DFT results

TASK gives V_As with 2 F added near the interface of Al2O3 on Ga-terminated GaAs(001) (depth 1.7 Å in GaAs from interface 1, upper cation-terminated GaAs(001)/Al2O3 interface) (remark: one site in one model; the same calculation in HSE06 missed its lab check) a trap energy E_T − E_V for the +1/-1 transition, with respect to the GaAs valence band of 0.65 eV.